Simulation summary

Within LAK on r²SCAN geometries, Ge (Fd-3m) with Al on 3.12% of the Ge sites (1.4×10²¹ cm⁻³) (periodic array of neutral dopants, at the undoped r2SCAN lattice, no spin-orbit coupling, conduction band edge taken at L) (remark: the same calculation in HSE06 missed its lab check) is found to have an optical band gap widening of 0.846 eV, a hole optical effective mass of 0.332 m₀ and an unscreened plasma frequency of 2.38 eV.
SiClN(C(CH3)(NCH3))(CH3) on Ni/Si-terminated NiSi(111) was studied in rev-vdW-DF2 (remark: some starts fell apart, so it may be short-lived), where its d_Si–Cl of the adsorbed species equals 2.11 angstrom.
Within PBEsol + Landauer transport, the asymmetric 41.0° grain boundary (1 -11 7)/(3 -3 1) (Σ57) in fluorite NiSi2 (remark: the same calculation in r2SCAN missed its lab check on pure metals' clean boundaries) is found to have a RA of 3.03 fΩ m², an average probability that an electron coming from the (1 -11 7) grain is reflected of 63.6 %, an average probability that an electron coming from the (3 -3 1) grain is reflected of 64.6 % and a ballistic Landauer conductance per unit area of 0.2114 ×10¹⁵ S/m².
An O atom (neighbours Ga at 1.86 Å (which has 3 O), Ga at 1.89 Å (4 O), In at 2.24 Å (5 O); 3.12 Å from the defect) at an O vacancy (charge +1; the missing O was bonded to 1 In, 1 Ga and 1 Zn; nearest metals Ga at 1.7 Å, Zn at 2.0 Å, In at 2.5 Å, Ga at 3.1 Å and In at 3.5 Å) in amorphous mixed oxide of indium, gallium and zinc in the atomic proportions 1:3:2 was studied in LAK on r²SCAN geometries (remark: not checked against measurements; a learned potential made the glass; this form is never the stable one in HSE06), where its ¹⁷O a_iso equals -51.5 MHz, its oxygen-17 principal hyperfine parameter A of smallest magnitude equals -37.5 MHz, its ¹⁷O HFC tensor principal value of intermediate magnitude equals -38.0 MHz and its largest-magnitude principal value of the ¹⁷O hyperfine tensor equals -78.9 MHz.
gaseous Ru(CO)4(NMe3) (name: tetracarbonyl(trimethylamine)ruthenium) was studied in ωB97X-D3(BJ), where its zero-point vibrational energy (ZPVE) equals 4.308 eV.
Within r²SCAN+rVV10//rev-vdW-DF2, the reaction Al(Me-amd)* → Al* + Me-amd* on Ru(0001) (Me-amd: N,N'-dimethylacetamidinate) (remark: this method puts whole depositions too far uphill) is found to have a ΔE_rxn (species adsorbed separately) of 0.23 eV.
Within r²SCAN-D4//ωB97X-D3(BJ), GaCl(NH3) → GaCl + NH3 (gas phase) (remark: not checked against measurements) is found to have a BDE(0 K) of 0.43 eV.
one tantalum atom on an unsupported, defect-free monolayer of 1H-NbS2 was studied in rev-vdW-DF2 (remark: the same calculation in r2SCAN+rVV10 missed its lab check), where its binding energy at the global-minimum site with respect to the free atom, positive if bound equals 7.92 eV, its transition-state energy for penetration relative to the free atom equals -5.77 eV, its energy change on moving one Ta atom from the bulk to its most stable site equals 0.33 eV and its energy relative to bulk Ta at the transition state for passing through equals 2.48 eV.